[DD-r2SCAN] rutile TiO2 (P42/mnm), Ru on Ti's site, net spin 3 μB at charge +1 and 2 μB at charge 0, in a metastable form at charge +1 (remark: depends on the cell's size): (0/+1) defect level above the top of the valence band = 1.71 eV, (0/+1) defect level below the bottom of the conduction band = 1.77 eV